- Rb2GeClIBr2 [Immm]: DFT (r2SCAN) cell volume per atom 37.8 Å^3/atom
- MnFeCo3Ni3 [C2/m]: DFT (r2SCAN) (remark: doubtful) cell volume per atom 11.2 Å^3/atom